DFT results

Task: estimate the DFT-r2SCAN result for LaAg7Al5 (Imm2).
Answer: volume 18 Å³/atom

Task: estimate the r2SCAN+rVV10, without spin-orbit coupling, averaged at 300 K, over all directions result for NaAgSc2O4 (P-3m1).
Answer: mean hole mass 2.79 mₑ

Task: estimate the DFT-r2SCAN result for Na2Ta6C7 (P-3m1).
Answer: density 10.44 g/cm³, cohesive energy 7.28 eV/atom and states at Fermi level 0.158 per eV per atom

Task: estimate the DFT-r2SCAN result for Ba2Sr3O(O2)4 (0 0 1) (I4/mmm).
Answer: surface energy 0.3 J/m2

Q: What does the study of adsorption in HSE06 (starting from r2SCAN+rVV10's structures) give for Ca3GeI2 (1 0 -1) (C2/m) (slab: large)?
A: The adsorption energy of CO by HSE06 is -0.59 eV.

Task: estimate the DFT-r2SCAN result for RhTa7Nb7ReO40 (0 1 0) (P1).
Answer: surface energy 0.8 J/m2

Task: estimate the DFT-r2SCAN result for Fe3Ga2 (P4/mmm).
Answer: largest atomic moment 2.69 μB, magnetisation 0.00 T, size of the spin polarisation at Fermi level 0.00 % and lead of parallel spins over the best other order -55 meV per magnetic atom

Task: estimate the DFT-r2SCAN result for ScMnCo2 (1 1 0) (Fm-3m).
Answer: work function 4.1 eV